Simulation summary

We ran DFT (r2SCAN) on chlorine replacing sulfur (next to 3 Re) in MoRe₃S₄Te₄ (R3m) (1 in every 8 substituted) and found that its density of states N(E) averaged over approximately E_F ± 0.4 eV is 0.183 states/eV per atom.
When BaSrZrSnO6 (Pmmm) is calculated with mBJ, the conduction-band effective mass is 0.40 m0.
When a sheet of CrNbSe4 (P2/m) (2 layers) is calculated with rev-vdW-DF2, the calculated E_gap is 0.00 eV.
We ran DFT-PBE on a (010) slab of BaAg₂SnSe₄ (I222) (film thickness 3.9 Å) and found that its ionization energy is 5.66 eV.
We ran DFT-PBEsol on a (11-20) slab of ordered Al₀.₅In₀.₅N (R3m) (film thickness 9.9 Å) and found that its ⟨d_NN⟩ is 1.919 Å, its separation of the film's two opposite outermost atomic planes is 8.723 Å and its shortest interatomic contact is 1.809 Å.
We ran SevenNet-0+D3(BJ) (machine-learned potential) on the (10-11) surface of rhombohedral Al4C3 (R-3m) (14.4 Å film) and found that its surface energy γ is 1.89 J/m^2.
We ran MACE-MPA-0 (machine-learned potential) on a neutral germanium vacancy in pyrochlore indium digermanate (44-atom cell, μ_i = μ_i(pure element)) and found that its ΔE_f is 10.26 eV.
We ran DFT-PBEsol on a neutral cobalt vacancy (site 2 of 2) in Co₃NiSi₈ (Cmmm) (24-atom cell, μ_i = μ_i(pure element)) and found that its ΔE_f is 2.84 eV.